Calculated properties

Q: What does PBEsol give for an In-for-Sn substitution in monoclinic Ba2CaSe4Sn (space group P2/m, monoclinic) (1 in 4)?
A: The total spin magnetic moment of the cell is 0.957 μB and the largest atomic spin magnetic moment is 0.287 μB.

Task: estimate the LDA result for a Te-for-Ga substitution in rhombohedral GaS (space group R-3m, rhombohedral) (1 in 14).
Answer: total spin magnetic moment of the cell 1 μB and largest atomic spin magnetic moment 0.411 μB

Task: estimate the SCAN+rVV10 result for Mn substituting for Hg in cinnabar-type HgSe (space group P3221) (1 in 12).
Answer: total spin magnetic moment of the cell 5.002 μB and largest atomic spin magnetic moment 4.393 μB

Q: What does r²SCAN give for Ge substituting for P in NaScP2S6 (space group Fdd2) (25% Ge) (remark: doubtful)?
A: The total spin magnetic moment of the cell is 0.333 μB and the largest atomic spin magnetic moment is 0.053 μB.